compound & symmetry & theory & remark & energy of mixing from ZrInC2 and HfInC2 in the P2/m structure [meV/atom] \\
\hline
HfZr2In3C6 & Pm & MS2 & doubtful: it includes the strain energy of another functional's geometry & -1.488 \\